Task: estimate the r²SCAN+rVV10 result for ordered GeSe0.5Te0.5 (P21/m, no. 11).
Answer: volume 26.1 Å³/atom

Q: What does GFN1-xTB (tight binding) give for P substituting for Si (site 2 of 2) in Ge3Si (P3m1) (1 in 8)?
A: The calculated gap between filled and empty levels is 0.000 eV.

Task: estimate the PBEsol result for Va_Ti^{0} in a sheet of ordered Hf0.5Ti0.5Te2 (36-atom supercell).
Answer: calculated gap between filled and empty levels 0.000 eV

Task: estimate the PBEsol result for Bi3SbS2Te4 (Cm, no. 8).
Answer: calculated band gap 0.00 eV